Computed values

* baddeleyite-type HfO2, complex of substitutional sulfur on the oxygen site and substitutional fluorine on the oxygen site, charge +1, on the O site with 3 Hf at 2.04 to 2.14 Å, atom: S with 5 Hf at 2.38 to 3.20 Å, 1 F at 2.65 Å and 7 O at 2.72 to 3.02 Å, part of the defect: r²SCAN ground-state partial charge on sulfur from Bader analysis -1.11 e
* clean RuAl(110) surface, S atom (in F3S; bonded to 3 F, and to Ru of the surface) of reacted SF6 (split into F3S (on Ru), 2 × F (on Al and Ru) and F (on Al)), coverage 1.00 × 10¹⁴ cm⁻²: r2SCAN on r2SCAN+rVV10 geometries (remark: other products may be lower) initial-state Bader charge of S (no core hole) 1.90 e, Bader charge of S with the core hole (hole charge included) 1.22 e, screening electrons gained by the adsorbate with the core hole (Bader count, which overstates charge transfer) 1.09
* bare Mo(110), S atom (bonded to H and C, and to 2 Mo of the surface) of intact adsorbed HexSH, coverage 0.89 per nm²: r2SCAN on r2SCAN+rVV10 geometries (remark: at best metastable, as a reacted form is lower) initial-state Bader charge of S (no core hole) -0.25 e, Bader charge of S with the core hole (hole charge included) -0.39 e, screening electrons gained by the adsorbate with the core hole (Bader count, which overstates charge transfer) 0.78
* Ru(0001) slab with H adatoms in threefold fcc sites at full monolayer coverage, S atom (in CHOS; bonded to C, and to 3 Ru of the surface) of reacted COS (turned into CHOS (with H from the slab, on Ru)), coverage 0.99 × 10¹⁴ cm⁻²: r2SCAN on r2SCAN+rVV10 geometries (remark: other products may be lower) initial-state Bader charge of S (no core hole) -0.27 e, Bader charge of S with the core hole (hole charge included) -0.27 e, screening electrons gained by the adsorbate with the core hole (Bader count, which overstates charge transfer) 0.84
* AlSb (F-43m), S on Sb's site at the intrinsic stacking fault on (111), charge +1: r2SCAN (VASP) Bader charge of S at the site nearest the fault plane -1.6 e, minimum S–Al separation for the site nearest the fault plane 2.535 Å, off-site shift Δr(S) at the site closest to the fault 0.01 Å, Bader charge on S in the bulk-like region far from the fault -1.6 e, shortest S–Al bond length far from the fault 2.536 Å, distance of the S atom from its ideal site in the bulk-like region far from the fault 0.00 Å
* tetragonal Al2Cu (I4/mcm), S bound to the Cu vacancy, S with 5 Al and 1 Cu neighbors, one Al having left its site to become an antisite on the Cu sublattice: r²SCAN partial charge on sulfur from Bader analysis -1.74 e, volume of the S atom's Bader basin 23.0 Å3
* bare Co(0001), S atom (in C2H5S; bonded to C, and to 3 Co of the surface) of reacted EtSH (split into C2H5S (on Co) and H (on Co)), coverage 1.19 per nm²: r2SCAN on r2SCAN+rVV10 geometries (remark: other products may be lower) initial-state Bader charge of S (no core hole) -0.48 e, Bader charge of S with the core hole (hole charge included) -0.42 e, screening electrons gained by the adsorbate with the core hole (Bader count, which overstates charge transfer) 0.80
* Ir(111), with a quarter layer of O in fcc hollows (2×2), S atom (bonded to H and C, and to Ir of the surface; donating an H bond to O) of intact adsorbed BuSH, coverage 0.98 per nm²: r2SCAN on r2SCAN+rVV10 geometries initial-state Bader charge of S (no core hole) 0.11 e, Bader charge of S with the core hole (hole charge included) -0.08 e, screening electrons gained by the adsorbate with the core hole (Bader count, which overstates charge transfer) 0.63
* clean Cu(111), S atom (bonded to 3 Cu of the surface) of adsorbed atomic S, coverage 1.14 × 10¹⁴ cm⁻²: r2SCAN on r2SCAN+rVV10 geometries initial-state Bader charge of S (no core hole) -0.60 e, Bader charge of S with the core hole (hole charge included) -0.52 e, screening electrons gained by the adsorbate with the core hole (Bader count, which overstates charge transfer) 0.92
* monoclinic ZrO2 (P21/c), S on O's site, charge +2, on the O site with 3 Zr at 2.05 to 2.16 Å, atom: S with 1 O at 1.70 Å and 4 Zr at 2.52 to 3.33 Å, part of the defect: r²SCAN ground-state partial charge on sulfur from Bader analysis -0.11 e
* α-cristobalite SiO2(101) with 4.9 Q³ silanols/nm², S atom (in C7H12HfNS; bonded to H and Hf; accepting an H bond from O, donating an H bond to O) of the adsorbed product of the step O-Hf(C5H5)(NMe2)2* + H2S → O-Hf(C5H5)(NMe2)(SH)* + HNMe2 (earlier: HfCp(NMe2)3 binds at O-H and loses NMe2 as HNMe2), coverage 0.61 × 10¹⁴ cm⁻²: r2SCAN on r2SCAN+rVV10 geometries (remark: the product may have lower forms) initial-state Bader charge of S (no core hole) -0.55 e, Bader charge of S with the core hole (hole charge included) -0.33 e, screening electrons gained by the adsorbate with the core hole (Bader count, which overstates charge transfer) 0.15
* bare Si(100) slab with p(2×2) dimer buckling, S atom (bonded to 4 F, and to 2 Si of the surface) of intact adsorbed SF4, coverage 0.85 × 10¹⁴ cm⁻²: r2SCAN on r2SCAN+rVV10 geometries (remark: at best metastable, as a reacted form is lower; less sure, as electrons probably drifted into a level that the hole pulls down) Bader charge of S with the core hole (hole charge included) 1.17 e, screening electrons gained by the adsorbate with the core hole (Bader count, which overstates charge transfer) 0.66